DFT results

gaseous Cr(CO)5(NH3), name: amminepentacarbonylchromium | ωB97M-V//ωB97X-D3(BJ) | C 2p share of the extra electron's orbital in the fragmented anion: 39 % | Cr 3d share of the extra electron's orbital in the fragmented anion: 29 % | O 2p share of the extra electron's orbital in the fragmented anion: 19 % | share of the extra electron's orbital in the fragmented anion that lies outside the free atoms' occupied shells: 5 % | root-mean-square radius of the extra electron's orbital in the fragmented anion: 2.0 Å